DFT results

| crystal | space group | system | theory | remark | theoretical VBM–CBM gap [eV] |
|---|---|---|---|---|---|
| VNi3 | P63/mmc | (10-10) surface, 8.5 Å film | HSE06 | - | 0.00 |
| tetragonal Ir2AuZn3 | No. 123 | - | HSE06 | - | 0.00 |
| monoclinic Li10ZnAgCu2 | No. 5 | - | r2SCAN | - | 0.00 |
| monoclinic ordered Sc0.4In0.4Ga0.2N(100) surface | No. 12 | 9.2 Å film | r²SCAN+SOC | - | 0.00 |
| tetragonal CuIn2AsSe2(100) surface | No. 119 | 4.2 Å film | HSE06 | - | 1.43 |
| rhombohedral BiAsSe3 | No. 160 | - | HSE06 | - | 0.75 |
| monoclinic ordered Bi2S0.5TeSe1.5 | No. 8 | - | HSE06+D3 | - | 1.06 |
| AgAlSSe | Cc | - | WC | - | 1.43 |
| orthorhombic Mn5FeCo6(010) surface | No. 65 | 11.9 Å film | HISS | - | 0.00 |
| monoclinic Hf4C2SO | No. 12 | - | PBEsol | - | 0.00 |
| Bi3GaS3Se3 | Pm | - | vdW-DF3-opt2 | - | 0.68 |
| orthorhombic InGa2N2As(010) surface | No. 44 | 7.3 Å film | vdW-DF3-opt2 | - | 0.00 |
| monoclinic Ag8In3 | No. 12 | - | HISS | - | 0.00 |
| hexagonal Co3PdNi2(11-20) surface | No. 187 | 6.3 Å film | HSE06 | - | 0.00 |
| CdSnZnO3 | P21/m | (010) surface, 6.6 Å film | HISS | - | 2.34 |
| monoclinic NbV3Cu8 | No. 12 | - | PBEsol | doubtful: it relaxed to a cell whose proportions differ from the given one's by over 8% | 0.00 |